| Compound | Symmetry | Functional | Volume per atom [Å3/atom] |
|---|---|---|---|
| InAl$_4$As$_2$Sb$_3$ | Cm | hybrid DFT (HSE06) | 28 |